First-principles data

Formula & Symmetry & System & Method & Remark & Result \\
\hline
clean As-terminated Si(001)-(2×1) & - & neutral C atom on Si's site, 2.36 nm² cell & ωB97M-V//r2SCAN+rVV10 & r2SCAN+rVV10 missed its lab check & segregation energy from the ninth atomic layer to the second atomic layer (negative if favourable) 0.84 eV; segregation energy from the ninth atomic layer to the third atomic layer (between the dimer rows) (negative if favourable) 0.71 eV; segregation energy from the ninth atomic layer to the third atomic layer (under a dimer row) (negative if favourable) -1 eV; segregation energy from the ninth atomic layer to the fourth atomic layer (between the dimer rows) (negative if favourable) 0.45 eV; segregation energy from the ninth atomic layer to the fourth atomic layer (under a dimer row) (negative if favourable) -0.59 eV; segregation energy from the ninth atomic layer to the sixth atomic layer (negative if favourable) -0.03 eV \\
amorphous oxide with a metal composition of In:Ga:Zn = 2:2:1 & - & O atom (bonded to 2 Ga and 1 Zn at 1.83 to 1.94 Å), defect-free, quenched sample 8 & LAK on r2SCAN geometries & such values missed their lab check; a learned potential made the glass & quadrupole coupling C_Q of ¹⁷O 5.42 MHz \\
wurtzite-structure Al$_{0.75}$Sc$_{0.25}$N containing 2.08 at.% calcium and 2.08 at.% hafnium relative to total cations & - & stress-free, one quasi-random Al34Sc12HfCaN48 cell & DFT (LDA) & - & static permittivity perpendicular to c (at fixed strain) 9.63; static permittivity along c (at fixed strain) 12.99 \\
CH$_3$CH$_2$O adsorbed on the Ru(0001) surface & - & - & r2SCAN+rVV10//rev-vdW-DF2 & the same calculation in rev-vdW-DF2 missed its lab check & formation energy (against CH4(g), H2O(g) and H2(g)) 0.72 eV \\
TiSi2 & Fddd & free-standing 0.85 nm thick (001) film, with a the shortest axis and c the longest, 4 atomic layers, 300 K, current along [100] & RPBE on rescaled r2SCAN geometries & not checked against measurements & ballistic conductance per width (Fermi level shifted by -0.2 eV) 5.77 G₀/nm; ballistic conductance per width (Fermi level shifted by -0.1 eV) 6.37 G₀/nm; ballistic conductance per width (Fermi level shifted by +0.1 eV) 8.82 G₀/nm; ballistic conductance per width (Fermi level shifted by +0.2 eV) 9.87 G₀/nm \\
amorphous SiOₓ with x = 1.5 (modelled as Si44O66) & - & reaction Si-Si + HF → Si-F + H-Si of one molecule with one Si-Si bond, at one 2.32 Å bond picked as typical, with the attacked Si bonded to 3 O and 1 Si, and the leaving Si to 2 O and 2 Si at angles of 97°, 109° and 130° to the bond & r2SCAN+rVV10 & this method missed its lab check on reaction energies; the glass is a bond-switching model & free energy of reaction (each gas at 1 bar, 25 °C) -0.13 eV; free energy of reaction (each gas at 1 bar, 400 °C) 0.47 eV; free energy of reaction (each gas at 1 bar, 900 °C) 1.26 eV \\
SiH$_3$SiHSiH$_3$(ads) → SiH$_3$SiH(ads) + SiH$_3$(ads) on CoSi$_2$(111) with Si termination & - & - & harmonic transition-state theory on r2SCAN+rVV10//rev-vdW-DF2 & the same calculation in rev-vdW-DF2 missed its lab check on barriers; a bond is so stretched that an adsorbate may be little more than its pieces; the saddle has no imaginary mode on a rigid slab & log10 of the forward rate constant in s⁻¹ (200 °C) 10.9; log10 of the forward rate constant in s⁻¹ (300 °C) 11.2; log10 of the forward rate constant in s⁻¹ (400 °C) 11.4 \\
an adlayer of NH on Si-terminated ZrSi2(021) (axes c < a < b) & - & 0.92 nm² cell & r2SCAN+rVV10//rev-vdW-DF2 & not checked against measurements & mean formation energy per adsorbate (1.1 per nm², against NH3(g) and H2(g)) -0.97 eV; mean formation energy per adsorbate (4.4 per nm², against NH3(g) and H2(g)) -0.77 eV; mean formation energy per adsorbate (6.6 per nm², against NH3(g) and H2(g)) -0.72 eV \\
amorphous SiO2 with 4.1 OH per nm² & - & N atom (in a molecule with no bond to the surface; bonded to 2 C and Mo; one of 4 alike) of intact adsorbed Mo(NMe2)4, coverage 0.69 per nm² & r2SCAN on r2SCAN+rVV10 geometries & one small patch, and a learned potential made the glass; the surface is metastable, as it has a lower form; at best metastable, as a reacted form is lower & Bader charge of N (ground state) -1.17 e; Bader charge of N (with the core hole, counting its charge) -1.15 e; adsorbate's gain of Bader electrons with the core hole (which overstates the charge transfer) 0.07; range of the initial-state N 1s shifts over the like atoms (highest less lowest) 0.10 eV \\
gas-phase reaction ZrF4 + H2O → ZrF3(OH) + HF & - & - & r2SCAN-D4//PBE0-D3(BJ) & not checked against measurements & reaction enthalpy at 298 K 46.9 kJ/mol \\
Ta$_2$B & I4/mcm, tetragonal & - & optB88-vdW//rev-vdW-DF2 & not checked against measurements; has imaginary modes & harmonic enthalpy of formation at 298 K -0.506 eV/atom \\
aqueous cleavage of the Si-O bond of Si(CH2SiH3)(OH)2-OSiH3 (a cluster model of a low-k film or a silane's monolayer) by HF with H3O⁺ & - & 3 further explicit waters, etchant at 1 mol/L, its parts already together, an alternative to the lowest path found, associative path & ωB97M-V/C-PCM//B3LYP-D4 & this method missed its lab check & Gibbs energy barrier at 25 °C (largest rise from the reactants or any minimum reached first) 72.8 kJ/mol \\
slab model of the tetragonal Hf$_{0.5}$Zr$_{0.5}$O$_2$ (112) surface (P42/nmc, free-standing, 8 cation layers) & - & indexed on a 3.6 × 3.6 × 5.2 Å cell, Hf and Zr in alternate planes, with 1 H2O taken up on each face per 37 Å² cell & one-shot HSE06 on r2SCAN+rVV10 orbitals and geometries & not checked against measurements; it may have no barrier to the lower form; only metastable & energy relative to the bulk monoclinic (P21/c) phase and free H2O at 0 K 290.4 meV per cation \\
an extra In atom in organosilicate glass (SiCOH) with one methyl group to each Si & - & charge 0, mean over cells' lowest sites & DFT-r2SCAN & the glass is a bond-switching model & Bader charge of In 0.18 e; net spin moment 1 μB \\
clean NiAl(110) surface after uptake of 1.1 F atoms/nm² & - & 0.92 nm² cell & RPBE//r2SCAN+rVV10 & r2SCAN+rVV10 missed its lab check on level shifts & work function 5.09 eV; change in work function from the unmodified surface 0.47 eV \\
gaseous InMe(NMe2)⁻ & - & anion of: (dimethylamido)(methyl)indium & ωB97M-V//ωB97X-D3(BJ) & - & ground-state spin multiplicity 1 \\
dissociative attachment process e + MoCl(CO)₂ → Cl⁻ + Mo(CO)₂ in the gas phase & - & - & PBE0-D3(BJ)//ωB97X-D3(BJ) & not checked against measurements; a ground state's spin is unsure & thermochemical threshold energy at 0 K 0.79 eV \\
dimethylaluminum chloride on clean Ni(100) & - & coverage 1.04 per nm², intact & r2SCAN+rVV10 & at best metastable, as a reacted form is lower in r2SCAN+rVV10 & net Bader charge on the adsorbate 0.40 e; work function change on adsorption -0.13 eV; magnitude of the adsorbate's Hirshfeld spin moment 0.07 μB \\
amorphous ternary oxide containing gallium and zinc in a mole ratio of 1 to 5 & - & Zn atom (bonded to 4 O; 3.82 Å from the defect) at interstitial H (charge -1; as a hydroxyl; nearest metals Zn at 2.5 Å, Zn at 2.6 Å, Zn at 2.7 Å, Zn at 3.0 Å and Zn at 3.0 Å) & HSE06 on r2SCAN geometries & such values missed their lab check; a learned potential made the glass; it may ionize in a larger cell; metals trap two of the electrons, and in HSE06 such forms are almost never as stable as charge +1 & quadrupole coupling C_Q of ⁶⁷Zn 29.9 MHz \\
gas-phase reaction TaMe5 → TaMe4 + Me & - & - & a collision-limit estimate on r2SCAN-D4//PBE0-D3(BJ) & not checked against measurements & log10 of an upper bound on the high-pressure rate constant in s⁻¹ (200 °C) -5.0; log10 of an upper bound on the high-pressure rate constant in s⁻¹ (300 °C) -0.7; log10 of an upper bound on the high-pressure rate constant in s⁻¹ (400 °C) 2.2 \\
interfacial Au in the Cu(111)/Si$_3$N$_4$(0001) coincidence interface (beta polymorph of Si$_3$N$_4$) & - & one solute atom per 0.50 nm², matched at 9:1 surface cells, rotated by 0°, Si3N4 strained by -0.3% and -0.3% & RPBE & not checked against measurements; an idealized interface, with no sites tried inside the Si3N4 & segregation energy from a substitutional site in bulk Cu (negative if bound) (most stable site) -0.23 eV \\
AlN & P6$_3$mc, hexagonal & 30° basal-plane Shockley partial, Burgers vector 1/3⟨1-100⟩, line along ⟨11-20⟩, glide plane (0001), core structure: Al core: glide set, with its core atoms paired along the line; N core: glide set, unreconstructed, dipole array with cores 14 Å apart & DFT-r2SCAN & not checked against measurements & lowest change in an atom's Voronoi volume from the bulk (at the N core) -3.7 %; highest change in an atom's Voronoi volume from the bulk (at the N core) 16.8 % \\
Hf$_2$Si & I4/mcm, tetragonal & - & rev-vdW-DF2 & - & highest phonon frequency, without LO-TO splitting 340 cm-1; zero-point energy 0.035 eV/atom; vibrational entropy at 298 K per mole of formula units 95.7 J/(mol K) \\
an isolated pair of neutral Tc and Sb atoms & - & lowest electronic state found, classical scattering by the repulsive part of the potential, by centre-of-mass energy & scalar-relativistic MP2 & not checked against measurements; less sure, as one determinant describes the pair poorly & momentum-transfer cross section (at 100 eV) 5.37 Å² \\
bare W(110) & - & reaction RuCp2 → Ru(C5H5)* + C5H5* (RuCp2 = bis(cyclopentadienyl)ruthenium), 1.13 nm² cell, gas at 10 Pa & transition-state theory on rev-vdW-DF2//r2SCAN+rVV10 & this method missed its lab check on sticking probabilities; a higher saddle may lie on the way; crowded by its periodic images & log10 of the reverse rate constant in s⁻¹ (250 °C) 0.0; log10 of the reaction probability per collision (250 °C) 0.0 \\
CNH2 adsorbed on Sc/Si-terminated ScSi(010) (axes c < a < b) & - & - & RPBE//rev-vdW-DF2 & the same calculation in rev-vdW-DF2 missed its lab check; the program warned about an electronic state & formation energy (against CH4(g), NH3(g) and H2(g)) 2.48 eV \\
AlH3(N(CH3)3) adsorbed on Al-terminated RuAl(100) precovered with 22.3 Ru per nm² & - & 1.07 nm² cell & rev-vdW-DF2 & a bond is so stretched that an adsorbate may be little more than its pieces; the program warned about an electronic state; a pose with a barely broken bond is lower; an adsorbed state may be short-lived; it may split as it lands; the layer is metastable & shortest bond from adsorbate Al to surface Ru 2.48 Å; shortest bond from adsorbate H to surface Ru 1.64 Å; Al-N bond length within the adsorbate 2.03 Å; C-N bond length within the adsorbate 1.49 Å; Al-H bond length within the adsorbate 1.95 Å \\
a-SiO$_2$ of ordinary density, built by bond switching, containing one interstitial Al atom & - & mean over cells' lowest sites & DD-PBE0 on r2SCAN geometries & not checked against measurements; the glass is a bond-switching model & transition level above valence band (+3/+1) 4.49 eV; transition level above valence band (+1/0) 6.68 eV \\
isolated neutral F–Zn atom pair & - & lowest electronic state found, relative to the separate atoms & scalar-relativistic PBE0 & not checked against measurements & interaction energy (1 Å apart) 35.27 eV; interaction energy (1.1 Å apart) 19.00 eV; interaction energy (1.2 Å apart) 9.215 eV; interaction energy (1.3 Å apart) 3.463 eV; interaction energy (1.4 Å apart) 0.175 eV; interaction energy (1.5 Å apart) -1.624 eV \\
adsorbate-free Si(100) with buckled Si-Si dimers in a p(2×2) arrangement & - & C atom (bonded to 3 F and C) of intact adsorbed CF3COOH, coverage 0.85 per nm² & HSE06 ΔSCF on r2SCAN+rVV10 geometries & at best metastable, as a reacted form is lower; less sure, as electrons probably drifted into a level that the hole pulls down & core-level C 1s binding energy (from the vacuum level of the adsorbate-free surface, calibrated to one measured line) 296.96 eV \\
B2H6 adsorbed on hydroxylated hexagonal La2O3(0001), with 10.0 OH per nm² & - & coverage 0.83 per nm², intact & ωB97M-V//r2SCAN+rVV10 & not checked against measurements; one of several forms of this termination; the surface is metastable, as it has a lower form; at best metastable, as a reacted form is lower in r2SCAN+rVV10 & adsorption energy (negative if bound) -0.39 eV \\
reaction Sc(MeCp)3(g) + 3/2 [AlI3]2(g) + 3 H2(g) → Al3Sc(s) + 3 cyclo[C(CH2)CHCHCHCH](g) + 9 HI(g) & - & - & optB88-vdW//rev-vdW-DF2 & this method missed its lab check, putting depositions too far uphill & electronic reaction energy 15.78 eV; reaction free energy with each gas at 1 bar (200 °C) 10.41 eV; reaction free energy with each gas at 1 bar (300 °C) 9.46 eV; reaction free energy with each gas at 1 bar (400 °C) 8.52 eV \\